Calculated properties

Formula  Space group  Case  Theory  Result
4H-Ge  -  +3% shear strain between [11-20] and [1-100]  SevenNet-l3i5 (machine-learned potential)  E_strain 1.771 meV/atom; shear stress σ_s 0.794 GPa
CuGaF₄  P4̄3m, no. 215  at 4 GPa  LDA  volume per atom 13 Å³/atom
MgTi4Co5  P4/mmm  -  SevenNet-0 (machine-learned potential)  volume per atom 14 Å³/atom
Cu₃AuS₂  R32, no. 155  +3% uniaxial strain along [0001]  PBEsol  volume per atom 19 Å³/atom
Ta₄GaB  P4/mcc, no. 124  -  r²SCAN  volume per atom 15 Å³/atom
Ag3Zn2F7  I4/mmm  at 16 GPa  r²SCAN  cell parameter a 3.818 angstrom; c-axis length 19.10 angstrom; ρ_calc 7.004 g cm⁻³; mean nearest-neighbour distance 2.024 angstrom; smallest first-neighbour distance of silver 2.163 angstrom; maximum distance from Ag to its first-shell neighbors 2.700 angstrom
CaLiGa3  I-4m2  -3% uniaxial strain along [100]  PBEsol  D(E) averaged from about 0.2 eV below to about 0.2 eV above E_F 0.362 states/eV per atom; E_strain 3.781 meV/atom; uniaxial stress σ (positive in tension) -1.939 GPa
BSe  P63/mmc  -  r2SCAN+rVV10  ρ_calc 5.601 g cm⁻³; mean nearest-neighbour distance 2.373 angstrom; cell parameter a 3.269 angstrom; c-axis length 5.752 angstrom; minimum distance from B to any other atom 2.373 angstrom